## Y2Pd3ZnGa4 (P-4m2)
DFT-r2SCAN results
number of electrons in occupied 4s states per Ga atom: 1.2
Ga 4s-band center vs. EF (occupied states): -6.75 eV
number of electrons in occupied 4p states per Ga atom: 2.4
Ga 4p-band center vs. EF (occupied states): -2.87 eV

## HgGe4I8 (C2/m)
r2SCAN+rVV10 results
number of electrons in occupied 5d states per Hg atom: 10
occupied Hg 5d band center relative to the valence band maximum: -4.81 eV
number of electrons in occupied 4s states per Ge atom: 2.0
occupied Ge 4s band center relative to the valence band maximum: -6.90 eV
number of electrons in occupied 4p states per Ge atom: 1.9
number of electrons in occupied 5p states per I atom: 5.1

## SbN2Se2 (C2/m)
r2SCAN+rVV10 results
number of electrons in occupied 5s states per Sb atom: 1.7
Sb 5s-band center vs. EF (occupied states): -9.27 eV
number of electrons in occupied 5p states per Sb atom: 2.1
Sb 5p-band center vs. EF (occupied states): -4.14 eV
number of electrons in occupied 2p states per N atom: 3.0
N 2p-band center vs. EF (occupied states): -6.71 eV

## Y3Mg3IrCu2 (P-62m)
DFT-r2SCAN results
number of electrons in occupied 4d states per Y atom: 2.3
Y 4d-band center vs. EF (occupied states): -1.93 eV
number of electrons in occupied 5d states per Ir atom: 8.5
Ir 5d-band center vs. EF (occupied states): -2.45 eV
number of electrons in occupied 3d states per Cu atom: 9.7
Cu 3d-band center vs. EF (occupied states): -3.23 eV

## CsSb2F11 (P21/c)
DFT-r2SCAN results
number of electrons in occupied 2p states per F atom: 5.6
occupied F 2p band center relative to the valence band maximum: -1.29 eV

## MgMnB2O5 (P-1)
r2SCAN+U results
number of electrons in occupied 3d states per Mn atom: 5.2
occupied Mn 3d band center relative to the valence band maximum: -2.09 eV
number of electrons in occupied 2p states per B atom: 1.1
occupied B 2p band center relative to the valence band maximum: -5.99 eV
number of electrons in occupied 2p states per O atom: 5.1
occupied O 2p band center relative to the valence band maximum: -4.24 eV

## WMo5 (Cmmm)
DFT-r2SCAN results
number of electrons in occupied 5d states per W atom: 4.8
W 5d-band center vs. EF (occupied states): -3.08 eV
number of electrons in occupied 4d states per Mo atom: 5.2
Mo 4d-band center vs. EF (occupied states): -2.99 eV

## Au2GaBi (Pmmn)
DFT-r2SCAN results
number of electrons in occupied 5d states per Au atom: 9.6
Au 5d-band center vs. EF (occupied states): -5.02 eV
number of electrons in occupied 4s states per Ga atom: 1.5
Ga 4s-band center vs. EF (occupied states): -6.33 eV
number of electrons in occupied 4p states per Ga atom: 2.1
Ga 4p-band center vs. EF (occupied states): -3.79 eV

## Ni8ZnGe2 (C2/m)
DFT-r2SCAN results
number of electrons in occupied 4p states per Ge atom: 3.1
Ge 4p-band center vs. EF (occupied states): -4.81 eV

## ScCoC2 (P4/nmm)
DFT-r2SCAN results
number of electrons in occupied 3d states per Sc atom: 1.8
Sc 3d-band center vs. EF (occupied states): -3.18 eV
number of electrons in occupied 3d states per Co atom: 7.8
Co 3d-band center vs. EF (occupied states): -2.21 eV
number of electrons in occupied 2p states per C atom: 3.3
C 2p-band center vs. EF (occupied states): -5.12 eV

## Ca2Pd3Ga4Sn (P-4m2)
DFT-r2SCAN results
number of electrons in occupied 4d states per Pd atom: 9.3
Pd 4d-band center vs. EF (occupied states): -3.43 eV
number of electrons in occupied 4s states per Ga atom: 1.3
Ga 4s-band center vs. EF (occupied states): -6.47 eV
number of electrons in occupied 4p states per Ga atom: 2.4
Ga 4p-band center vs. EF (occupied states): -2.94 eV

## YCd4O(BO3)3 (Cm)
DFT-r2SCAN results
number of electrons in occupied 4d states per Y atom: 1.1
occupied Y 4d band center relative to the valence band maximum: -2.98 eV
number of electrons in occupied 4d states per Cd atom: 10
occupied Cd 4d band center relative to the valence band maximum: -6.41 eV
number of electrons in occupied 2p states per B atom: 1.1
occupied B 2p band center relative to the valence band maximum: -4.58 eV

## AgTeSe4 (P2/c)
r2SCAN+rVV10 results
number of electrons in occupied 4d states per Ag atom: 9.8
Ag 4d-band center vs. EF (occupied states): -3.75 eV
number of electrons in occupied 5s states per Te atom: 2.0
Te 5s-band center vs. EF (occupied states): -11.25 eV
number of electrons in occupied 5p states per Te atom: 3.6
Te 5p-band center vs. EF (occupied states): -3.51 eV

## C12H12AgK5N2O22S4 (P-1)
r2SCAN+rVV10 results
number of electrons in occupied 3p states per S atom: 1.5
occupied S 3p band center relative to the valence band maximum: -6.99 eV

## C28H26N4O4 (P-1)
r2SCAN+rVV10 results
number of electrons in occupied 2p states per N atom: 3.5
occupied N 2p band center relative to the valence band maximum: -3.90 eV

## Ta7P4 (C2/m)
DFT-r2SCAN results
number of electrons in occupied 5d states per Ta atom: 4.2
Ta 5d-band center vs. EF (occupied states): -3.33 eV
number of electrons in occupied 3p states per P atom: 3.6
P 3p-band center vs. EF (occupied states): -5.57 eV